| compound | space group | system | functional | remark | result |
|---|---|---|---|---|---|
| ordered MnCoGe0.5Si0.5 | Pmc21 | - | r²SCAN with spin–orbit coupling | - | magnetocrystalline anisotropy constant 0.028 MJ/m³; E_MCA 0.0033 meV per magnetic atom |
| CoNi2InN | P4/mmm | - | r²SCAN with spin–orbit coupling | - | Co orbital magnetic moment (spin quantization axis along a) 0.036 Bohr magnetons |
| Mn4NbNi15 | P4/mmm | - | r²SCAN with spin–orbit coupling | - | local orbital moment on Nb for spin quantisation along the c axis 0.001 Bohr magnetons; Nb orbital magnetic moment (spin quantization axis along a) 0.002 Bohr magnetons |
| Sr2Ca2Bi2S | I4/mmm | electrons | HSE06 with spin–orbit coupling | - | Seebeck coefficient at 900 K and a carrier concentration of 1e+18 cm⁻³ -464 μV K⁻¹; Seebeck coefficient at 900 K and a carrier concentration of 1e+19 cm⁻³ -328 μV K⁻¹; Seebeck coefficient at 900 K and a carrier concentration of 1e+20 cm⁻³ -160 μV K⁻¹; Seebeck coefficient at 900 K and a carrier concentration of 1e+21 cm⁻³ -87 μV K⁻¹ |
| Al2O7Si2 | C2/c | Ti at the Al position, at the chemical potential limit most favorable to the defect | r²SCAN with HSE06 band edges | - | formation energy ΔEf with the Fermi level at the center of the bandgap 0.45 eV |
| S2Sn | R-3m | Nb at the Sn position, 6c site (0, 0, 0.44) | r²SCAN+rVV10 with HSE06 band edges | - | Ec − ε(0/-) 0.36 eV |
| Ca4Nb2O9 | P21/c | Ti at the Nb position, Wyckoff position 4e (0.33, 0.51, 0.16), at the chemical potential limit most favorable to the defect | r²SCAN with HSE06 band edges | - | formation energy ΔEf with the Fermi level at the center of the bandgap 0.29 eV |
| K2O8PdS2 | P-1 | temp. 300 K | r2SCAN | - | median phonon lifetime (heat-carrying modes, minimum-κ direction) 4.0 ps |
| AgAuGa2S4 | I-4 | 197Au Mössbauer resonance | r2SCAN | - | gold quadrupole splitting Δ 1.07 mm/s; Au-site Vzz 10.1 ×10²¹ V/m²; Au quadrupolar asymmetry parameter ηQ 0.00 |
| RbAg3S2 | C2/m | - | r²SCAN with spin–orbit coupling | The undoped crystal's own electrons and holes change the coefficient by 10 μV/K or more up to 10¹⁸ per cm³ at 600 K and up to 10¹⁹ at 900 K, and the second set's often at heavier doping and lower temperature too. Those values, of which some even have their sign reversed, hang on the gap, and on giving electrons and holes the same relaxation time. r2SCAN usually makes a gap too narrow. HSE06 gives these bands a gap of 1.15 eV | Seebeck coefficient α (undoped, direction of maximum σ, T = 300 K) -45 μV K⁻¹ |
| Fm-3m SrTe(100) covered by P3121 BiPO4(10-10) | - | - | r²SCAN+rVV10 | - | work of separation per unit area 0.94 J/m2; interface dipole barrier 1.38 eV |
| AlF6Y | Fm-3m | Ti at the Al position, at the chemical potential limit most favorable to the defect | r²SCAN with HSE06 band edges | - | formation energy ΔEf with the Fermi level at the center of the bandgap -0.62 eV |
| IrMgNi2O6 | R3 | - | r²SCAN+U | - | magnitude of CQ(Ir) 87.4 MHz; highest nuclear quadrupole resonance frequency of iridium 43.7 MHz |
| CoPt5 | C2/m | - | r2SCAN | - | Co 3d orbital occupancy per atom 7.5; EF-referenced center of mass of the occupied Co 3d partial DOS -2.78 eV; EF-referenced center of mass of the occupied Pt 5d partial DOS -3.51 eV |
| MnSb2Sc3Zr3 | P-62m | - | r²SCAN with spin–orbit coupling | - | magnetocrystalline anisotropy constant -0.26 MJ/m³; E_MCA -0.32 meV per magnetic atom |
| MnSi2Zr | Immm | - | r²SCAN with spin–orbit coupling | - | magnetocrystalline anisotropy constant 0.044 MJ/m³; E_MCA 0.016 meV per magnetic atom |
| F6O2Rh | P-1 | - | r²SCAN+rVV10 | - | magnetic polarization J 0.098 T; P(EF) -100 % |
| Fm-3m PbSe(111) on P63/m Si3N4(10-10) | - | - | r²SCAN+rVV10 with HSE06 band edges | this method missed its lab check | conduction band discontinuity ΔEc (positive if higher in PbSe) -4.37 eV |
| Ba2Sb3 | Immm | - | r²SCAN+rVV10 | - | VLT (10 nm film) 32 % |
| Sc2Zr2O7 | C2/m | - | r2SCAN | - | e⁻ polaron eff. mass 2.3 m₀ |
| Fe2Rh | Cmmm | - | r²SCAN with spin–orbit coupling | - | magnetocrystalline anisotropy constant 0.55 MJ/m³; E_MCA 0.066 meV per magnetic atom; magnetocrystalline anisotropy field μ₀H_A 0.65 T; dimensionless magnetic hardness (κ) 0.39; BH_max limit 757 kJ/m³ |
| pyrochlore O7Ru2Y2 | - | neutral Ru monovacancy, μ_Ru at the Ru-rich limit | r2SCAN | ends as Y on Ru's site beside a vacancy of Y | ΔM_tot 2 Bohr magnetons |
| Br6HgNbTl | P-31c | - | r²SCAN+rVV10 | - | Hg-site Vzz 2.68 ×10²¹ V/m²; Hg quadrupolar asymmetry parameter ηQ 0.00; magnitude of CQ(Hg) 25.1 MHz; highest nuclear quadrupole resonance frequency of mercury 12.5 MHz |
| O6RhSr2Zn | P21/c | - | r2SCAN | - | 1D u_rms(Sr) at 298 K 0.090 Å; 1D u_rms(Zn) at 298 K 0.076 Å; 1D u_rms(Rh) at 298 K 0.061 Å; 1D u_rms(O) at 298 K 0.097 Å |